{"compound": "beta-gallium oxide", "space_group": "C2/m", "system": "Re at the Ga position, charge +2, spin 1, on the Ga site with 6 O at a mean 2.00 Å, about C1 symmetry, nucleus: Re with 6 O at 1.88 to 2.05 Å, part of the defect and with the most spin", "method": "DD-PBE0 on HSE06 geometries", "remark": "transition-metal guests' couplings missed their lab check; the orbital term is left out, and may be large", "anisotropic ¹⁸⁷Re hyperfine constant b (A∥ = a + 2b) [MHz]": 121}